Computed values

Task: estimate the r2SCAN+rVV10 result for AuGe2Se2 (C2/m).
Answer: layer spacing in the crystal 10.40 Å and shortest contact between layers 3.65 Å